Within r2SCAN with HSE06's shift, amorphous Si35Ge28Sb7Te30 (remark: a learned potential made the glass; this method failed a lab check: Tauc gap, between like materials) is found to have a calculated Tauc band gap of 0.731 eV.

Within r2SCAN with HSE06's shift, non-crystalline Ge5As23Se72 (at.%) (remark: a learned potential made the glass; this method failed a lab check: Tauc gap, between like materials) is found to have a calculated Tauc band gap of 1.58 eV.

amorphous Si86B14 oxynitride with 85% N was studied in r2SCAN with HSE06's shift (remark: a learned potential made the glass), where its calculated Tauc band gap equals 4.37 eV and its index of refraction (n) for 633 nm light equals 1.965.

non-crystalline (HfO2)0.478(ZrO2)0.435(Y2O3)0.087 was studied in r2SCAN with HSE06's shift (remark: a learned potential made the glass), where its calculated Tauc band gap equals 5.23 eV and its index of refraction (n) for 633 nm light equals 2.122.